Computed values

diamond-cubic germanium [Fd-3m, #227], antimony–oxygen complex (Sb(Ge)–O(i)), at the measured lattice, charge +1, C1 symmetry
functional: hybrid DFT (HSE06)
mean distance from O to 2 Ge neighbours (for the defect's O, 64-site cell, one k-point): 1.766 Å